Calculated properties

r2SCAN+rVV10 predicts that one Mo atom on free-standing monolayer h-BN with a single B vacancy, at 2% biaxial tension (where it lands, in a periodic sheet of 71 atoms) has an energy of the highest occupied state referenced to the atom-side vacuum level of -4.41 eV and an E_LUMO vs. vacuum level on the side with the atom of -1.89 eV.
transition-state theory on r2SCAN+rVV10 gives MoCl5 adsorbed on bare amorphous HfO2 (1.19 nm² cell) (remark: one patch of a glass that a learned potential made) an Arrhenius desorption activation energy of the intact molecule at 250 °C of 3.24 eV, a log10 of the pre-exponential factor for molecular desorption in s⁻¹ at 250 °C of 18.5, a log10 of the molecular desorption rate constant in s⁻¹ at 150 °C of -20.1, a log10 of the molecular desorption rate constant in s⁻¹ at 250 °C of -12.7, a log10 of the molecular desorption rate constant in s⁻¹ at 350 °C of -7.7 and a log10 of the molecular desorption rate constant in s⁻¹ at 450 °C of -4.1.
DFT (r2SCAN) gives an ordered alloy with B substituting for 1 of 6 Al atoms in AlN [No. 186] (wurtzite phase, neutral Al₅BN₆ cell with P31m symmetry, under uniaxial tensile stress in the [0001] direction) (remark: past the peak, where the crystal may have given way) a transverse strain along [21̄1̄0] at 9.1% tensile strain of -1.3 %.
PBEsol ΔSCF on r2SCAN+rVV10 geometries predicts that an In atom (in C2H6In; bonded to 2 C, and to 2 O of the surface) of the adsorbed product of the step O-H* + InMe3 → O-InMe2* + CH4 on hydroxylated wz-ZnO(0001) (5.6 μ-OH nm⁻²) (areal coverage of 0.92 per square nanometer) (remark: not checked against measurements; the slab has an unscreened polarization field; the product may have lower forms) has a core-level shift (CLS) of In 3d5/2 relative to indium coordinated by 3 C in a free trimethylindium molecule of -3.17 eV.
r2SCAN+rVV10 gives initially bare amorphous InGaZnO4, after adsorbing 7.7 HCl per nm² (1.16 nm² cell) (remark: a rebuilt layer, which a real surface needn't reach; from a provisional projection; one patch of a glass that a learned potential made) an average ICOHP of the intact O–Zn back bonds before surface modification (lifted surface O bonded to 1 added H) of -1.99 eV and an average ICOHP of the intact O–Zn back bonds after modification for a lifted surface O atom bonded to 1 added H of -2.17 eV.
DFT (PBEsol) gives Zn on Cd's site in zinc-blende CdTe [F-43m] (neutral) (remark: its small supercell probably lowers the symmetry; a lower structure may have been missed; this charge state may not be the stable one) an on-site force constant of Zn along the softest direction of 4.6 eV/Å², an on-site IFC of Zn (intermediate axis) of 4.7 eV/Å² and an on-site force constant of Zn along the stiffest direction of 4.7 eV/Å².
ωB97M-V with measured sublimation enthalpies gives the reaction 2 AlH3(N(CH3)3)(g) + 2 MoOCl4(g) → Mo(s) + MoO2Cl2(g) + 2 AlCl3(g) + 2 N(CH3)3(g) + 3 H2(g) (remark: this method missed its lab check) a ΔH_rxn(298 K) of -7.31 eV.
HSE06 ΔSCF on r2SCAN+rVV10 geometries predicts that an I atom (bonded to Al of the surface) of reacted TiI4 (split into I3Ti (on Al and O) and I (on Al)) on pristine α-Al₂O₃(0001) (areal coverage of 0.73 per square nanometer) (remark: not checked against measurements; other products may be lower) has a core-level I 3d5/2 binding-energy shift (relative to I bonded to Ti in gaseous titanium tetraiodide) of -2.64 eV.